compound, symmetry, case, functional, remark, result
Pt4Pd3Sb (100) surface, #139, 7.9 Å film, HSE06, doubtful: it includes the strain energy of another functional's geometry, E_surf 1.55 J m⁻²
LaIrRhAs2 (100) surface, #129, 8.6 Å film, MACE-MPA-0 (machine-learned potential), -, E_surf 0.88 J m⁻²
Ca2LaSbO6, P21/c, -, HSE06, -, computed minimum direct band gap 5.839 eV
BaAsF (010) surface, #12, 8.9 Å film, r2SCAN, -, computed band gap Eg 0.42 eV
Sc4GaC2Sb, P-6m2, "neutral C vacancy, 32-atom cell, from the pure elements", HSE06, doubtful: it includes the strain energy of another functional's geometry, formation enthalpy 1.94 eV
Ba3SnS4, #25, "neutral antisite sulfur on the tin sublattice, 32-atom cell, from the pure elements", r2SCAN+SOC, -, formation enthalpy 0.13 eV
Y2IrIn, P4/mmm, -, HSE06, doubtful, density of states within about 0.2 eV of the Fermi energy 0.467 states/eV per atom
CdSn5Se6, C2/m, "neutral Se vacancy (site 1 of 2), 36-atom cell, from the pure elements", LDA, doubtful: it includes the strain energy of another functional's geometry, formation enthalpy 1.62 eV
L12 ScRh3 (311) surface, -, 5.8 Å film, LDA, -, density of states within about 0.2 eV of the Fermi energy 1.235 states/eV per atom
CdHg3Zn3Te7, #160, "neutral tellurium-site vacancy (site 2 of 7), 42-atom cell, from the pure elements", r2SCAN+SOC, doubtful: it includes the strain energy of another functional's geometry, formation enthalpy 1.94 eV
YAl3O6, -, "(100) film, about 10 Å thick (on the ordered crystal's own axes)", HSE06, -, ionization potential (IP) 6.04 eV
V2Ga, -, "thin film exposing the (110) face, about 11 Å thick, with Al for the outermost Ga", PBEsol, -, density of states within about 0.2 eV of the Fermi energy 1.149 states/eV per atom; near-EF spin polarization -7.35 %; highest spin magnetic moment among all atomic sites 0.813 μB